{"formula": "AlPtSc", "sg": "P-62m", "xc": "vdW-DF-cx", "density of states within about 0.2 eV of the Fermi energy [states/eV per atom]": 0.708}
{"formula": "hexagonal HfB2", "case": "-3% uniaxial strain along [11-20]", "xc": "rev-vdW-DF2", "density of states within about 0.2 eV of the Fermi energy [states/eV per atom]": 0.092, "ΔE vs. the undeformed cell [meV/atom]": 16.70, "uniaxial tensile stress (negative in compression) [GPa]": -18.55}
{"formula": "TaCuAl", "sg": "P4/nmm", "xc": "DFT-PBEsol", "density of states within about 0.2 eV of the Fermi energy [states/eV per atom]": 0.520, "arithmetic mean of the Voigt and Reuss shear moduli [GPa]": 43.26, "modulus of elasticity (Hill average) [GPa]": 118.0, "C11 [GPa]": 164.4, "C12 [GPa]": 136.6, "C13 [GPa]": 114.7}
{"formula": "TiSnS3Te", "sg": "P3m1", "xc": "r²SCAN+rVV10", "density of states within about 0.2 eV of the Fermi energy [states/eV per atom]": 0.520}